| Crystal | Space group | Case | Functional | Result |
|---|---|---|---|---|
| rhombohedral VTiCN | #160 | Sn replacing Ti, Sn doping level: 25% | r²SCAN | cell length a 2.998 Å; length of lattice vector c 14.92 Å; mean dopant–neighbour distance over the 6 closest atoms 2.179 Å; change in average atomic volume 4.264 % |
| orthorhombic Zr3CN2 | #71 | - | GGA-PBEsol | cell length a 3.249 Å; lattice parameter b 4.584 Å; length of lattice vector c 9.755 Å; crystallographic density D_x 7.171 g/cm3; mean nearest-neighbour (NN) spacing 2.289 Å; minimum atomic pair distance r_min 2.287 Å |